DFT results

Task: estimate the HSE06, as a correction to r2SCAN+rVV10 result for the (111) surface of double perovskite cesium sodium yttrium chloride (remark: about 1.4 eV more on a face of like energy).
Answer: ionisation energy by HSE06 6.87 eV and electron affinity by HSE06 0.37 eV